Computed values

Task: estimate the optB88-vdW result for TaWN2 (P4/mmm).
Answer: formation energy -0.46 eV/atom

Task: estimate the HSE06 hybrid DFT result for Cr$_{3}$Se$_{4}$ (C2/m) (in the ferromagnetic phase).
Answer: theoretical band gap 0.00 eV